[HSE] alpha-Al2O3 (R-3c), Si-Ca pair (Si_{Al}–Ca_{Al}), charge +1, spin 1/2, about C1 symmetry, nucleus: Si with 6 O at 1.80 to 1.84 Å, part of the defect, 5.28 Å from the atom with the most spin (remark: the isotropic part lacks core polarization): isotropic HFCC of ²⁹Si = 0.21 MHz, anisotropic ²⁹Si hyperfine constant b (A∥ = a + 2b) = -0.14 MHz
[DD-PBE0 on HSE06 geometries] 4H-SiC, interstitial H complexed with a vanadium atom occupying a Si lattice site, 4H polytype, charge +1, spin 1/2, on the quasi-cubic site of Si, about C1 symmetry, nucleus: Si with 4 C at 1.85 to 1.95 Å and 1 V at 2.58 Å, 2.58 Å from the atom with the most spin (remark: the isotropic part lacks core polarization): isotropic HFCC of ²⁹Si = -15.0 MHz, anisotropic ²⁹Si hyperfine constant b (A∥ = a + 2b) = -0.50 MHz
[HSE] β-Si3N4, Si-B pair (Si_{N}–B_{Si}), charge +1, spin 1/2, on the N site with 3 Si at a mean 1.73 Å, about C1 symmetry, nucleus: Si with 3 N at 1.70 to 1.73 Å and 1 Si at 2.21 Å, 2.21 Å from the atom with the most spin (remark: the isotropic part lacks core polarization): isotropic HFCC of ²⁹Si = -26.3 MHz, anisotropic ²⁹Si hyperfine constant b (A∥ = a + 2b) = -3.61 MHz
[DD-PBE0 on HSE06 geometries] Si-I, In-C pair (In_{Si}–C_{Si}), charge 0, spin 1/2, about Cs symmetry, nucleus: Si with 3 Si at 2.33 to 2.35 Å and 1 In at 2.56 Å, 4.05 Å from the atom with the most spin (remark: the cell is far too small for this state; the isotropic part lacks core polarization): isotropic HFCC of ²⁹Si = 3.51 MHz, anisotropic ²⁹Si hyperfine constant b (A∥ = a + 2b) = -1.62 MHz
[HSE] zinc-blende SiGe (F-43m), interstitial W, an ordered alloy, charge +1, spin 1/2, about C3v symmetry, nucleus: Si with 4 Ge at 2.39 to 2.40 Å, 4.62 Å from the atom with the most spin, mean of 3 alike (remark: sensitive to the k-mesh; the isotropic part lacks core polarization): isotropic HFCC of ²⁹Si = -5.87 MHz, anisotropic ²⁹Si hyperfine constant b (A∥ = a + 2b) = -0.35 MHz
[DD-PBE0 on HSE06 geometries] α-quartz SiO2 (P3221), Zr on Si's site next to interstitial O, charge +1, spin 1/2, about C1 symmetry, nucleus: Si with 4 O at 1.59 to 1.71 Å, 2.52 Å from the atom with the most spin (remark: the isotropic part lacks core polarization): isotropic HFCC of ²⁹Si = 7.82 MHz, anisotropic ²⁹Si hyperfine constant b (A∥ = a + 2b) = -1.42 MHz
[DD-PBE0 on HSE06 geometries] cubic Y2O3, Si-Si pair (Si_{Y}–Si_{Y}), charge +1, spin 1/2, on the Y site with 6 O at a mean 2.28 Å and the Y site with 6 O at a mean 2.28 Å, about C1 symmetry, nucleus: Si with 4 O at 1.65 to 1.70 Å, part of the defect, 3.63 Å from the atom with the most spin (remark: this charge is never the stable one; the isotropic part lacks core polarization): isotropic HFCC of ²⁹Si = -1.65 MHz, anisotropic ²⁹Si hyperfine constant b (A∥ = a + 2b) = -0.16 MHz
[PBEsol on HSE06 geometries] zinc-blende GaAs, Si-O pair (Si_{As}–O_{As}), charge -1, spin 1/2, about C1 symmetry, nucleus: Si with 4 Ga at 2.37 to 2.42 Å, part of the defect, 4.53 Å from the atom with the most spin (remark: this charge is never the stable one; rough, as it's sensitive to the k-mesh; the isotropic part lacks core polarization): isotropic HFCC of ²⁹Si = -5.50 MHz, anisotropic ²⁹Si hyperfine constant b (A∥ = a + 2b) = -1.13 MHz
[HSE] zinc-blende GaP (F-43m), Si-O pair (Si_{Ga}–O_{P}), charge -1, spin 1/2, about C1 symmetry, nucleus: Si with 1 O at 1.60 Å and 3 P at 2.26 to 2.36 Å, part of the defect, 3.74 Å from the atom with the most spin (remark: this charge is never the stable one; rough, as it's sensitive to the k-mesh; the isotropic part lacks core polarization): isotropic HFCC of ²⁹Si = -4.26 MHz, anisotropic ²⁹Si hyperfine constant b (A∥ = a + 2b) = -0.20 MHz
[PBEsol on HSE06 geometries] ZrHfO4 (Pc), W-Si pair (W_{Hf}–Si_{Hf}), polar orthorhombic phase, Hf and Zr in alternate (001) planes, charge +1, spin 1/2, about C1 symmetry, nucleus: Si with 4 O at 1.64 to 1.69 Å, part of the defect, 4.15 Å from the atom with the most spin (remark: the isotropic part lacks core polarization): isotropic HFCC of ²⁹Si = -0.06 MHz, anisotropic ²⁹Si hyperfine constant b (A∥ = a + 2b) = -0.20 MHz
[r2SCAN on HSE06 geometries] zircon-type HfSiO4, H-La pair (H_{i}–La_{Hf}), charge +1, spin 1/2, about C1 symmetry, nucleus: Si with 4 O at 1.60 to 1.65 Å, 1.65 Å from the atom with the most spin (remark: the defect's images may have set the spin's place; the isotropic part lacks core polarization): isotropic HFCC of ²⁹Si = 23.8 MHz, anisotropic ²⁹Si hyperfine constant b (A∥ = a + 2b) = -0.74 MHz
[DD-PBE0 on HSE06 geometries] ZrSiO4 (I41/amd), N-N pair (N_{O}–N_{O}), charge -1, spin 1/2, about C1 symmetry, nucleus: Si with 3 O at 1.62 to 1.63 Å and 1 N at 1.71 Å, 1.71 Å from the atom with the most spin (remark: this charge is never the stable one; the isotropic part lacks core polarization): isotropic HFCC of ²⁹Si = 31.5 MHz, anisotropic ²⁹Si hyperfine constant b (A∥ = a + 2b) = 1.07 MHz